DFT results

[r2SCAN] Be3SnS2Te2 in P3m1, #156, external pressure of 6 GPa: lowest zone-centre optic mode frequency (negative when imaginary) = 27.15 cm^-1